Computed values

With HSE06 hybrid DFT, we obtain for CaCd2ZnS4 in R3m, No. 160 (in the unit cell of CaCd2ZnSe4) an average nearest-neighbor distance of 2.598 Å and a mean distance d_avg of the 4 nearest atoms from the S site of 2.662 Å.
With r2SCAN meta-GGA, we obtain for CdGaAlSe3Te in P1, No. 1 (in the unit cell of CdInAlSe3Te) an average nearest-neighbor distance of 2.500 Å and a mean distance d_avg of the 4 nearest atoms from the Ga site of 2.503 Å.
Calculations on CaAg2SeTe in P3m1 (on the lattice of SrAg2SeTe) with HSE06 hybrid DFT yield an average nearest-neighbor distance of 2.892 Å and a mean distance d_avg of the 12 nearest atoms from the Ca site of 3.551 Å.
With r2SCAN meta-GGA, we obtain for ZnHfO3 in R3c, No. 161 (+1.5% [1-100] uniaxial strain, lateral dimensions fixed) an average nearest-neighbor distance of 2.005 Å, a shortest Zn nearest-neighbour distance of 1.988 Å and a d_max from Zn to its first coordination shell of 1.999 Å.
With r2SCAN meta-GGA, we obtain for SrNiCuSi in R3m (on the lattice of SrNiCuGa) an average nearest-neighbor distance of 2.561 Å and a mean distance d_avg of the 6 nearest atoms from the Si site of 2.444 Å.
Calculations on NaLa2TaO6 in P21/c (+1.5% shear strain between [010] and [100]) with HSE06 hybrid DFT yield an average nearest-neighbor distance of 2.096 Å, a shortest Na nearest-neighbour distance of 2.309 Å and a d_max from Na to its first coordination shell of 2.412 Å.
With r2SCAN meta-GGA, we obtain for In4AlGaP4Sb2 in P1, No. 1 (in the unit cell of In4AlGaAs4Sb2) an average nearest-neighbor distance of 2.551 Å and a mean distance d_avg of the 4 nearest atoms from the P site of 2.576 Å.
Calculations on SrW2O6 in C2/m, No. 12 (-1.5% biaxial (001) strain at constant perpendicular cell length) with HSE06 hybrid DFT yield an average nearest-neighbor distance of 1.953 Å, a shortest O nearest-neighbour distance of 1.866 Å and a d_max from O to its first coordination shell of 2.081 Å.
With r2SCAN meta-GGA, we obtain for Zr3Ge in Pm-3m, No. 221 (in the unit cell of Ti3Ge) an average nearest-neighbor distance of 2.826 Å and a mean distance d_avg of the 12 nearest atoms from the Zr site of 2.826 Å.
With r2SCAN meta-GGA, we obtain for Ge2Sn5Si in Cmm2 (+3% biaxial strain in the (001) plane, other dimensions held) an average nearest-neighbor distance of 2.672 Å, a shortest Si nearest-neighbour distance of 2.679 Å and a d_max from Si to its first coordination shell of 2.683 Å.
Calculations on Mg2CdZnO4 in P-4m2 (+1% uniaxial strain along [001], other dimensions held) with r2SCAN meta-GGA yield an average nearest-neighbor distance of 2.009 Å, a shortest O nearest-neighbour distance of 1.980 Å and a d_max from O to its first coordination shell of 2.194 Å.
Calculations on In4Al3As2Bi5 in R3m (on the lattice of In4Al3As2Sb5) with r2SCAN meta-GGA yield an average nearest-neighbor distance of 2.663 Å and a mean distance d_avg of the 4 nearest atoms from the Bi site of 2.762 Å.